compound & symmetry & system & functional & remark & mean electron effective mass [electron masses] & expt. \\
\hline
monoclinic HfTeSe4 & C2/m, monoclinic & - & HSE03 & doubtful & 0.15 & - \\
Y2CdS4 & Fd-3m & on the lattice of Sc2CdS4 & DFT (LDA) & - & 0.20 & - \\
rhombohedral MgInGaSiO6 & R3, rhombohedral & - & DFT-r2SCAN & - & 0.33 & - \\
hexagonal diamond elemental silicon & - & +2.25% shear strain between [11-20] and [0001] & mBJ & doubtful & 0.30 & unstrained Si (phase not stated): electron mass 0.19 m_e (smallest effective mass) \\
rhombohedral indium gallium phosphide In6GaP7 & R3, rhombohedral & - & DFT-HSE06 & - & 0.09 & - \\
monoclinic barium strontium zinc oxide BaSr2Zn3O6 & C2, monoclinic & - & DFT-r2SCAN & - & 0.38 & - \\
C8H6I2N2 & Pca21 & - & r²SCAN+D3(BJ) & - & 1.49 & - \\
C6H9N3S2 & P21 & - & HSE12 & - & 2.42 & - \\
orthorhombic WGeO4 & Pnna, orthorhombic & +1% biaxial strain in the (001) plane & DFT-PBEsol & - & 1.88 & - \\
cubic aluminium arsenide & Pa-3, cubic & on the lattice of GaAs & DFT-PBEsol & - & 0.05 & unstrained AlAs (F-43m): electron mass 0.71 m_e (density-of-states, X minimum) \\
C3O2 & Cmce & - & r²SCAN+D3(BJ) & - & 1.52 & - \\
tetragonal SrTaNO2 & P4mm, tetragonal & - & HISS+SOC & - & 0.51 & - \\
orthorhombic LaCu2BiO2S2 & Cmm2, orthorhombic & - & DFT-PBEsol & - & 0.58 & - \\
monoclinic C18H14N2S4 & P21/c, monoclinic & -0.5% biaxial strain in the (100) plane & rVV10 & doubtful & 2.58 & - \\
trigonal SnPt2S3Se3 & P3m1, trigonal & -2.4% biaxial strain in the (0001) plane, other dimensions held & HSE06+D3 & - & 0.49 & - \\
PbZnS2O8 & P-3 & on the lattice of BaZnS2O8 & DFT-PBEsol & - & 0.81 & - \\
monoclinic C6H4Br2O2Se & Pc, monoclinic & at 1.5 GPa & MS-B86bl & - & 1.12 & - \\
cubic strontium platinum fluoride SrPtF6 & Fm-3m, cubic & - & DFT (LDA) & doubtful & 1.33 & - \\
monoclinic hafnium titanium sulfide HfTi2S6 & C2/m, monoclinic & on the lattice of HfZr2S6 & vdW-DF-cx & doubtful & 1.09 & - \\
CuBiSeTe & R-3m & - & rev-vdW-DF2 & - & 0.10 & - \\
Sb4SSeTe4 & - & sheet, +2% uniaxial strain along a shortest lattice vector & DFT-PBEsol & - & 0.11 & - \\
tetragonal silver manganese chloride Ag2MnCl4 & I-4, tetragonal & - & sX-LDA & - & 0.40 & - \\
triclinic C18H4I4N4S4 & P-1, triclinic & - & GAM & doubtful & 2.06 & - \\
Ta2O5 & C2/m & -2.25% biaxial strain in the (010) plane & DFT-PBEsol & - & 0.67 & - \\
orthorhombic LaTaN2O & Fmmm, orthorhombic & +1.5% biaxial strain in the (001) plane & DFT-PBEsol & - & 0.34 & - \\
chalcopyrite AgGaS2 & I-42d & -0.8% biaxial strain in the (100) plane & SG4 & - & 0.14 & - \\
tetragonal Sr4ZnCdSn4O2S12 & P-4, tetragonal & on the lattice of Sr4ZnCdGe4O2S12 & DFT-r2SCAN & - & 0.27 & - \\
monoclinic Ga4AlBP4Sb2 & Cm, monoclinic & on the lattice of Ga4AlBAs4Sb2 & DFT-r2SCAN & - & 0.10 & - \\
orthorhombic Si2H6O2S & Cmcm, orthorhombic & - & optB88-vdW & - & 0.99 & - \\
zinc blende beryllium telluride & - & +2.4% uniaxial strain along [110], other dimensions held & DFT-r2SCAN & - & 0.37 & - \\
CaHgAs & C2/m & - & OFR2 & doubtful: the gap is so narrow that the bands may be inverted & 0.18 & - \\
SrBiO3 & P21/c & -1.5% biaxial strain in the (010) plane & DFT-r2SCAN & - & 0.37 & - \\